{"formula": "Mg2CdSeS2", "sg": "Cmc21", "xc": "DD-RSH-CAM with spin-orbit coupling", "calculated band gap [eV]": 4.20}